Simulation summary

Formula; Symmetry; Functional; B_0 [GPa]
Bi4SSeTe4; Cm; PET-MAD-S 1.6+D3(BJ) (machine-learned potential); 33